Zn2RuLa3 [#123], -2.4% equibiaxial strain in (001) | MACE-MPA-0 (machine-learned potential) (remark: without LO-TO splitting) | highest-frequency Γ mode without LO–TO splitting: 113 cm^-1
TiO2 [P3221] | DFT-PBEsol (remark: without LO-TO splitting) | highest-frequency Γ mode without LO–TO splitting: 975 cm^-1 [measured: TiO2 (rutile, P42/mnm): highest zone-centre phonon 826 cm⁻¹ (single crystal, B2g mode)]
NbS [#109] | DFT-HSE06 (remark: without LO-TO splitting) | highest-frequency Γ mode without LO–TO splitting: 389 cm^-1
AlInO3 [#12] | r²SCAN+D3(BJ) (remark: without LO-TO splitting) | highest-frequency Γ mode without LO–TO splitting: 791 cm^-1